{"compound": "Pd₂Ag₂AuIn₂", "space_group": "C2/m", "method": "r²SCAN", "ε_2 at 0.5 eV excluding the intraband (Drude) term": 72, "ε_2 at 0.75 eV excluding the intraband (Drude) term": 44, "ε_2 at 1 eV excluding the intraband (Drude) term": 28, "ε_2 at 1.25 eV excluding the intraband (Drude) term": 20, "ε_2 at 1.5 eV excluding the intraband (Drude) term": 15, "ε_2 at 2 eV excluding the intraband (Drude) term": 9.7}
{"compound": "CaZn₃Al₂", "space_group": "P6/mmm", "method": "r²SCAN", "ε_2 at 3 eV excluding the intraband (Drude) term": 15, "ε_2 at 5 eV excluding the intraband (Drude) term": 4.7}
{"compound": "Mg₄Pt₃Ag", "space_group": "R3̄m", "method": "r²SCAN", "ε_2 at 3 eV excluding the intraband (Drude) term": 6.4, "ε_2 at 5 eV excluding the intraband (Drude) term": 3.5}
{"compound": "ScNi₆Ge₄", "space_group": "P6̄m2", "method": "r²SCAN", "ε_2 at 3 eV excluding the intraband (Drude) term": 15, "ε_2 at 5 eV excluding the intraband (Drude) term": 9.8}
{"compound": "LaRuSn", "space_group": "C2/m", "method": "r²SCAN", "ε_2 at 0.5 eV excluding the intraband (Drude) term": 36, "ε_2 at 0.75 eV excluding the intraband (Drude) term": 27, "ε_2 at 1 eV excluding the intraband (Drude) term": 25, "ε_2 at 1.25 eV excluding the intraband (Drude) term": 22, "ε_2 at 1.5 eV excluding the intraband (Drude) term": 25, "ε_2 at 2 eV excluding the intraband (Drude) term": 22}
{"compound": "V4CrRu", "space_group": "Cmmm", "method": "r²SCAN", "ε_2 at 0.5 eV excluding the intraband (Drude) term": 61, "ε_2 at 0.75 eV excluding the intraband (Drude) term": 47, "ε_2 at 1 eV excluding the intraband (Drude) term": 50, "ε_2 at 1.25 eV excluding the intraband (Drude) term": 40, "ε_2 at 1.5 eV excluding the intraband (Drude) term": 35, "ε_2 at 2 eV excluding the intraband (Drude) term": 37}
{"compound": "Sc₃Au", "space_group": "Immm", "method": "r²SCAN", "ε_2 at 3 eV excluding the intraband (Drude) term": 8.7, "ε_2 at 5 eV excluding the intraband (Drude) term": 4.4}
{"compound": "AgCu₂AsTe₄", "space_group": "I4̄2m", "method": "r²SCAN+rVV10", "ε_2 at 3 eV excluding the intraband (Drude) term": 8.4, "ε_2 at 5 eV excluding the intraband (Drude) term": 7.5}
{"compound": "Mg₃AlSn₂", "space_group": "Cmmm", "method": "r²SCAN", "ε_2 at 0.5 eV excluding the intraband (Drude) term": 43, "ε_2 at 0.75 eV excluding the intraband (Drude) term": 30, "ε_2 at 1 eV excluding the intraband (Drude) term": 39, "ε_2 at 1.25 eV excluding the intraband (Drude) term": 35, "ε_2 at 1.5 eV excluding the intraband (Drude) term": 20, "ε_2 at 2 eV excluding the intraband (Drude) term": 26}
{"compound": "Y₁₀Ge₃As₃", "space_group": "P6̄2m", "method": "r²SCAN", "ε_2 at 3 eV excluding the intraband (Drude) term": 13, "ε_2 at 5 eV excluding the intraband (Drude) term": 11}
{"compound": "Ni₅Zn₂GeB₂", "space_group": "P4/mbm", "method": "r²SCAN", "ε_2 at 3 eV excluding the intraband (Drude) term": 9.0, "ε_2 at 5 eV excluding the intraband (Drude) term": 10}
{"compound": "YCd₂", "space_group": "P6/mmm", "method": "r²SCAN", "ε_2 at 0.5 eV excluding the intraband (Drude) term": 21, "ε_2 at 0.75 eV excluding the intraband (Drude) term": 17, "ε_2 at 1 eV excluding the intraband (Drude) term": 20, "ε_2 at 1.25 eV excluding the intraband (Drude) term": 22, "ε_2 at 1.5 eV excluding the intraband (Drude) term": 19, "ε_2 at 2 eV excluding the intraband (Drude) term": 10}
{"compound": "BaAgGe₂", "space_group": "Cmcm", "method": "r²SCAN", "ε_2 at 3 eV excluding the intraband (Drude) term": 9.1, "ε_2 at 5 eV excluding the intraband (Drude) term": 7.8}
{"compound": "La₂Pt₄SnSi₃", "space_group": "P4̄m2", "method": "r²SCAN", "ε_2 at 0.5 eV excluding the intraband (Drude) term": 49, "ε_2 at 0.75 eV excluding the intraband (Drude) term": 38, "ε_2 at 1 eV excluding the intraband (Drude) term": 26, "ε_2 at 1.25 eV excluding the intraband (Drude) term": 21, "ε_2 at 1.5 eV excluding the intraband (Drude) term": 19, "ε_2 at 2 eV excluding the intraband (Drude) term": 12}
{"compound": "BaCa₅Au₆", "space_group": "P2/m", "method": "r²SCAN", "ε_2 at 3 eV excluding the intraband (Drude) term": 9.3, "ε_2 at 5 eV excluding the intraband (Drude) term": 5.4}
{"compound": "ScGaSi", "space_group": "Cmcm", "method": "r²SCAN", "ε_2 at 0.5 eV excluding the intraband (Drude) term": 66, "ε_2 at 0.75 eV excluding the intraband (Drude) term": 54, "ε_2 at 1 eV excluding the intraband (Drude) term": 34, "ε_2 at 1.25 eV excluding the intraband (Drude) term": 27, "ε_2 at 1.5 eV excluding the intraband (Drude) term": 20, "ε_2 at 2 eV excluding the intraband (Drude) term": 22}
{"compound": "Y₃Mg₃Rh₂Ga", "space_group": "P6̄2m", "method": "r²SCAN", "ε_2 at 3 eV excluding the intraband (Drude) term": 12, "ε_2 at 5 eV excluding the intraband (Drude) term": 5.1}
{"compound": "ZrSnSe₂", "space_group": "R3̄m", "method": "r²SCAN+rVV10", "ε_2 at 3 eV excluding the intraband (Drude) term": 5.2, "ε_2 at 5 eV excluding the intraband (Drude) term": 9.8}
{"compound": "PtSc₆S₄", "space_group": "Cmcm", "method": "r²SCAN", "ε_2 at 3 eV excluding the intraband (Drude) term": 4.7, "ε_2 at 5 eV excluding the intraband (Drude) term": 6.1}
{"compound": "Ba₂CuAu₆Sn", "space_group": "C2/m", "method": "r²SCAN", "ε_2 at 3 eV excluding the intraband (Drude) term": 7.4, "ε_2 at 5 eV excluding the intraband (Drude) term": 4.7}
{"compound": "TaV₃C₂As₂", "space_group": "P3m1", "method": "r²SCAN", "ε_2 at 3 eV excluding the intraband (Drude) term": 11, "ε_2 at 5 eV excluding the intraband (Drude) term": 13}
{"compound": "La₃RhAg₂In₃", "space_group": "P6̄2m", "method": "r²SCAN", "ε_2 at 3 eV excluding the intraband (Drude) term": 11, "ε_2 at 5 eV excluding the intraband (Drude) term": 6.5}
{"compound": "Lu₆MoSb₂", "space_group": "P6̄2m", "method": "r²SCAN+rVV10", "ε_2 at 0.5 eV excluding the intraband (Drude) term": 44, "ε_2 at 0.75 eV excluding the intraband (Drude) term": 32, "ε_2 at 1 eV excluding the intraband (Drude) term": 25, "ε_2 at 1.25 eV excluding the intraband (Drude) term": 25, "ε_2 at 1.5 eV excluding the intraband (Drude) term": 22, "ε_2 at 2 eV excluding the intraband (Drude) term": 23}
{"compound": "Y₃ScAl₈", "space_group": "P3m1", "method": "r²SCAN", "ε_2 at 3 eV excluding the intraband (Drude) term": 19, "ε_2 at 5 eV excluding the intraband (Drude) term": 7.9}